First-principles data

Sn$_{3}$STe$_{2}$ (space group P3m1), P3m1 order with 17% unlike pairs; GGA-PBE; calculated energy band gap: 0.00 eV
Zr$_{3}$Si$_{3}$N$_{8}$ (space group P$\bar{6}$); HSEsol; calculated energy band gap: 3.22 eV